Compound & Case & Method & Shortest distance from the molecule's C to the surface's Ru [Å] & Shortest distance from the molecule's O to the surface's Ru [Å] & Elongation of the molecule's most stretched C-O bond on adsorption [%] & Net Bader charge of the adsorbed molecule [e] \\
\hline
clean ruthenium (0001) surface & tricarbonyl(1,3-cyclohexadiene)ruthenium adsorbed, 1.01 nm² cell & r2SCAN+rVV10 & 2.13 & 2.13 & 9 & -1.49 \\